Task: estimate the HSE06 result for Al on In's site next to Mg on In's site in bixbyite In2O3 in Ia-3 (charge 0, spin 1/2, on the In site with 6 O at a mean 2.18 Å and the In site with 6 O at a mean 2.19 Å, about C1 symmetry, nucleus: In with 6 O at 2.10 to 2.28 Å, 4.67 Å from the atom with the most spin) (remark: a lower, rearranged state exists; the isotropic part lacks core polarization).
Answer: isotropic ¹¹⁵In hyperfine coupling a -52.2 MHz and axial ¹¹⁵In hyperfine coupling b (A∥ = a + 2b) 3.27 MHz